SrPt (space group Pm-3m) by DFT (r2SCAN) => formation energy from the elements -0.79 eV/atom
bromine (space group Pm-3n, #223) by r²SCAN+D3 => magnetic moment per atom 0.29 μB/atom